Simulation summary

Task: estimate the DFT-r2SCAN result for VO2F (space group P63/m).
Answer: ρ_calc 2.93 g/cm^3, energy above the lowest-energy combination of other phases 11 meV/atom and cohesive energy (E_coh) 5.44 eV/atom